DFT results

[DD-RSH-CAM] MgAl2GeO6 (R-3): calculated minimum direct band gap = 8.896 eV, median optical transition energy = 16.74 eV
[r2SCAN] Al8C2S7O (Cm), -1.5% equibiaxial strain in (010): calculated minimum direct band gap = 2.644 eV